DFT results

crystal, system, theory, remark, result
adlayer of cymene on Ru(10-15), "1.69 nm² cell, cymene: p-cymene", RPBE//rev-vdW-DF2, not checked against measurements, average adsorption energy per adsorbate at a coverage of 0.6 nm⁻² (negative if bound) -0.71 eV; average adsorption energy per adsorbate at a coverage of 1.2 nm⁻² (negative if bound) -0.44 eV; average adsorption energy per adsorbate at a coverage of 1.8 nm⁻² (negative if bound) 0.03 eV; average adsorption energy per adsorbate at a coverage of 2.4 nm⁻² (negative if bound) 0.77 eV
PF3* on Mo(110), 1.12 nm² cell, rev-vdW-DF2, -, average adsorption energy per adsorbate at a coverage of 6.2 nm⁻² (negative if bound) -1.24 eV
an adlayer of chd on Rh(211), "1.78 nm² cell, chd: 1,3-cyclohexadiene", r2SCAN+rVV10//rev-vdW-DF2, not checked against measurements; lies above a mixture of thinner and denser layers in rev-vdW-DF2; the slab's lower magnetic state isn't used, average adsorption energy per adsorbate at a coverage of 2.8 nm⁻² (negative if bound) -2.62 eV